Calculated properties

| Formula | Space group | Functional | Result |
|---|---|---|---|
| rhombohedral BaPd2PtIn4 | R-3m | r²SCAN | electric field gradient V_zz at Pt -1.84 ×10²¹ V/m²; EFG asymmetry (Pt) 0.00 |
| orthorhombic NbV5Mn6 | Cmmm | r²SCAN+SOC | Nb orbital magnetic moment (spin quantization axis along a) -0.023 μ_B |